Compound & Symmetry & Functional & Result & experiment \\
\hline
L12 Cu$_{3}$Al & - & DFT-r2SCAN & scattering efficiency per unit path length and solid angle of the strongest Raman peak 0 ×10⁻⁹ per cm per sr; Raman scattering efficiency integrated over the whole spectrum 0 ×10⁻⁹ per cm per sr & - \\
Hg1 In1 & R$\bar{3}$m, rhombohedral & DFT-r2SCAN & scattering efficiency per unit path length and solid angle of the strongest Raman peak 0 ×10⁻⁹ per cm per sr; Raman scattering efficiency integrated over the whole spectrum 0 ×10⁻⁹ per cm per sr & - \\
Ga4 Mn1 & Im$\bar{3}$m, cubic & DFT-r2SCAN & scattering efficiency per unit path length and solid angle of the strongest Raman peak 0 ×10⁻⁹ per cm per sr; Raman scattering efficiency integrated over the whole spectrum 0 ×10⁻⁹ per cm per sr & - \\
O1 Sr1 & Pm$\bar{3}$m, cubic & DFT-r2SCAN & scattering efficiency per unit path length and solid angle of the strongest Raman peak 0 ×10⁻⁹ per cm per sr; Raman scattering efficiency integrated over the whole spectrum 0 ×10⁻⁹ per cm per sr; directionally averaged high-frequency permittivity 4.09 & O1 Sr1 (Fm-3m): electronic permittivity = 3.31 (square of refractive index, labelled sodium D line) \\
Ba1 O3 Ta1 & Pm$\bar{3}$m, cubic & DFT-r2SCAN & scattering efficiency per unit path length and solid angle of the strongest Raman peak 0 ×10⁻⁹ per cm per sr; Raman scattering efficiency integrated over the whole spectrum 0 ×10⁻⁹ per cm per sr & - \\
NbRu & P4/mmm & DFT-r2SCAN & scattering efficiency per unit path length and solid angle of the strongest Raman peak 0 ×10⁻⁹ per cm per sr; Raman scattering efficiency integrated over the whole spectrum 0 ×10⁻⁹ per cm per sr & - \\
CsCl-type AgF & - & DFT-r2SCAN & scattering efficiency per unit path length and solid angle of the strongest Raman peak 0 ×10⁻⁹ per cm per sr; Raman scattering efficiency integrated over the whole spectrum 0 ×10⁻⁹ per cm per sr & - \\
infinite-layer SrFeO$_{2}$ & - & r2SCAN+U & scattering efficiency per unit path length and solid angle of the strongest Raman peak 0 ×10⁻⁹ per cm per sr; Raman scattering efficiency integrated over the whole spectrum 0 ×10⁻⁹ per cm per sr & - \\
Fe1 Ir3 & Pm$\bar{3}$m, cubic & DFT-r2SCAN & scattering efficiency per unit path length and solid angle of the strongest Raman peak 0 ×10⁻⁹ per cm per sr; Raman scattering efficiency integrated over the whole spectrum 0 ×10⁻⁹ per cm per sr & - \\
L12 TiPt$_{3}$ & - & DFT-r2SCAN & scattering efficiency per unit path length and solid angle of the strongest Raman peak 0 ×10⁻⁹ per cm per sr; Raman scattering efficiency integrated over the whole spectrum 0 ×10⁻⁹ per cm per sr & - \\
Al3 Co3 Si1 & R$\bar{3}$m, rhombohedral & DFT-r2SCAN & scattering efficiency per unit path length and solid angle of the strongest Raman peak 0 ×10⁻⁹ per cm per sr; Raman scattering efficiency integrated over the whole spectrum 0 ×10⁻⁹ per cm per sr & - \\
Ag7 In1 & Fm$\bar{3}$m, cubic & DFT-r2SCAN & scattering efficiency per unit path length and solid angle of the strongest Raman peak 0 ×10⁻⁹ per cm per sr; Raman scattering efficiency integrated over the whole spectrum 0 ×10⁻⁹ per cm per sr & - \\